TaC (P6₃/mmc, no. 194), initially NiAs-type | r2SCAN | computed band gap: 0.00 eV